DFT results

Q: What does r²SCAN give for N occupying the oxygen site in a-InGaZnO₄ (at an O site originally bonded to Ga at 1.89 Å, Ga at 1.89 Å, In at 2.20 Å) (remark: a learned potential made the glass; not checked against measurements, and a related check on crystals missed; one site in one model)?
A: The incorporation energy of ½N₂ into the O vacancy (initial charge 0, final charge -1, Fermi energy at the CBM, negative if exothermic) is 0.12 eV and the incorporation energy of ½N₂ into the O vacancy (initial charge +2, final charge -1, Fermi energy at the CBM, negative if exothermic) is 1.37 eV.